With PBEsol on r2SCAN+rVV10 geometries, we obtain for a rutile cell of 16 TiO₂ formula units in which 1 In and 1 V occupy Ti sites (stress-free Cm structure, most stable atomic arrangement found, ideal rutile cell setting (a ≤ b)) (remark: not checked against measurements) a mean Born effective charge Z*aa of Ti of 6.04 e, a mean Ti BEC along b of 6.04 e, an average dynamical effective charge of titanium in the c direction of 7.36 e, a mean Born effective charge Z*aa of In of 4.05 e, a mean In BEC along b of 4.05 e and an average dynamical effective charge of indium in the c direction of 3.94 e.
Calculations on perovskite-phase CaTiO₃ with Nd occupying 2 of the Ca sites and Al occupying 2 of the Ti sites in 8 formula units (single SQS cell, stress σ = 0, SG Pm, pseudocubic setting with a ≤ b ≤ c) with PBEsol on r2SCAN+rVV10 geometries (remark: not checked against measurements) yield a mean Born effective charge Z*aa of Ti of 6.77 e, a mean Ti BEC along b of 6.23 e, an average dynamical effective charge of titanium in the c direction of 6.30 e, a mean Born effective charge Z*aa of Al of 2.98 e, a mean Al BEC along b of 3.75 e and an average dynamical effective charge of aluminum in the c direction of 3.95 e.
Calculations on perovskite-phase SrTiO₃ with Ca occupying 1 of the Sr sites and Zr occupying 1 of the Ti sites in 8 formula units (stress-free P1 structure, one SQS configuration, axes of the pseudocubic cell with a ≤ b ≤ c) with PBEsol on r2SCAN+rVV10 geometries (remark: not checked against measurements) yield a mean Born effective charge Z*aa of Ti of 6.66 e, a mean Ti BEC along b of 6.73 e, an average dynamical effective charge of titanium in the c direction of 6.51 e, a mean Born effective charge Z*aa of Zr of 6.54 e, a mean Zr BEC along b of 6.59 e and an average dynamical effective charge of zirconium in the c direction of 6.47 e.
Calculations on anatase TiO2 with 4 P for Ti and 1 Ti vacancy in 16 formula units (lowest arrangement found, stress-free, space group P1, the ideal anatase cell's axes a ≤ b) with PBEsol on r2SCAN+rVV10 geometries (remark: not checked against measurements) yield a mean Born effective charge Z*aa of Ti of 6.08 e, a mean Ti BEC along b of 5.02 e, an average dynamical effective charge of titanium in the c direction of 5.04 e, a mean Born effective charge Z*aa of P of 4.16 e, a mean P BEC along b of 4.51 e and an average dynamical effective charge of phosphorus in the c direction of 3.53 e.